DFT results

A 2D slab of BiSbS3 was studied in GGA-PBEsol (remark: without LO-TO splitting), where its top optical phonon equals 276 cm⁻¹.

Within GGA-PBEsol, In5Sn [R32] (-1% biaxial strain in the (0001) plane) is found to have a mean in-plane stress, positive in tension of -0.515 GPa.